Simulation summary

clean Co(0001) surface, reaction MoOCl4 → MoCl4* + O*, cell footprint 0.84 nm², gas pressure set to 10 Pa by transition-state theory on rev-vdW-DF2//r2SCAN+rVV10 (remark: this method missed its lab check on sticking probabilities; other bonds change too; the adsorbed molecule has a nearly broken bond; the path was followed in a higher electronic state; the product can fall back, so it assumes a further step that takes 1 s; with estimated vibrations) -> lg(r_net / s⁻¹) per site, competing pathways excluded, T = 150 °C -2.5, lg(r_net / s⁻¹) per site, competing pathways excluded, T = 250 °C -2.1, lg(r_net / s⁻¹) per site, competing pathways excluded, T = 350 °C -1.9, lg(r_net / s⁻¹) per site, competing pathways excluded, T = 450 °C -1.7